| Compound | Symmetry | Case | Method | Remark | Result |
|---|---|---|---|---|---|
| NiSi | Pnma, orthorhombic | unsupported (010) film with a thickness of 0.67 nm, made, slab of 4 atomic layers, ordered N adlayer (3.5 atoms/nm²) on the top surface, 300 K, transport along [100] | RPBE on rescaled r2SCAN geometries | not checked against measurements | Sharvin conductance per unit width with E$_{F}$ shifted by -0.2 eV 3.55 G₀/nm; Sharvin conductance per unit width with E$_{F}$ shifted by -0.1 eV 3.35 G₀/nm; Sharvin conductance per unit width with E$_{F}$ shifted by +0.1 eV 3.72 G₀/nm; Sharvin conductance per unit width with E$_{F}$ shifted by +0.2 eV 3.30 G₀/nm |
| a-InGaZnO$_{4}$ (cooling rate 270 K/ps) | - | O atom (of those within 4 Å) whose 1s level changes most at an O vacancy (charge 0) | LAK on r2SCAN geometries | such values missed their lab check; a learned potential made the glass; some sites may ionize in a larger cell; some sites aren't minima in HSE06; some sites include a lasting rearrangement of the glass | mean magnitude of the ¹⁷O quadrupolar coupling constant C_Q over 32 sites 3.41 MHz; min abs(C_Q) of ¹⁷O over 32 sites 1.22 MHz; highest absolute value of C_Q(¹⁷O) across 32 sites 5.72 MHz; SD (1σ) of abs(C_Q) for ¹⁷O over 32 sites 1.26 MHz; mean magnitude of the ¹⁷O quadrupolar coupling constant C_Q over the 3 sites coordinated by 2 Ga and 1 Zn 4.13 MHz; size of the quadrupole coupling C_Q of ¹⁷O (mean over the 3 sites where it's bonded to 2 In, 1 Ga and 1 Zn) 2.35 MHz |
| clean TiN(100) surface | - | HfCl4 adsorbed on a full inhibitor layer of acetic acid (bound by AcOH → C2H3O2* + ½ H2; 5.6 per nm²), lateral cell area: 1.78 nm² | r2SCAN+rVV10 | not checked against measurements | molecular E$_{ads}$, negative for exothermic adsorption -0.39 eV |
| MoCl$_{2}$ on Si-terminated Mo$_{5}$Si$_{3}$(110) | - | - | optB88-vdW//rev-vdW-DF2 | the same calculation in rev-vdW-DF2 missed its lab check | formation energy relative to Mo(s), HCl(g) and H$_{2}$(g) -2.54 eV |
| Co(CH$_{3}$N(CH$_{3}$)CH$_{2}$CHN(CH$_{3}$)CH$_{3}$) adspecies on the Si-terminated (111) surface of CoSi$_{2}$ | - | - | rev-vdW-DF2 | - | shortest Co–Si bond length between adsorbate and surface 2.29 Å; shortest bond between an Co atom of the adsorbate and an Co atom of the surface 2.60 Å; shortest N–Si bond length between adsorbate and surface 2.24 Å; intra-adsorbate Co–N bond length 2.02 Å; max. C-N bond length (adsorbate) 1.48 Å; intra-adsorbate Co–C bond length 1.93 Å |
| Os | P63/mmc | free-standing 1.24 nm diameter [0001] nanowire, 37 atoms per repeat | PBEsol on rescaled r2SCAN geometries | this method missed its lab check on elements' work functions | electron work function 5.08 eV |
| Si dangling bond (backed by two N and one O) with added H near the interface of Si4O5N2 on Si(001) | - | d$_{int}$ = 1.9 Å (in a-Si$_{4}$O$_{5}$N$_{2}$, from interface #1) | r²SCAN | one site in one model; a lower structure may be missing; not checked against measurements | E$_{bind}$ of H (isolated-atom reference, positive = stable against loss of the atom), same charge 0 with and without the atom 4.10 eV; H binding energy with respect to the isolated atom, Fermi energy at the valence-band edge of Si (positive if binding is favourable) 3.41 eV; energy gained on binding a free hydrogen atom when the Fermi level lies at silicon mid-gap 3.79 eV; energy required to remove H as a free atom with E$_{F}$ at the bottom of the Si conduction band 4.10 eV |
| reaction cyclo[CCHCHCHCH]* → CHCHCHCHC* on Si-terminated TiSi(210) (axes b < c < a) | - | - | rev-vdW-DF2 | a much lower path may exist | C···C distance in the TS, breaking bond 2.02 Å; rigid-slab imaginary frequency at the first-order saddle point, given as a positive number 393 cm⁻¹; q$_{Bader}$(ads) at the TS -1.84 e; change in forward activation energy on including zero-point energy -0.12 eV |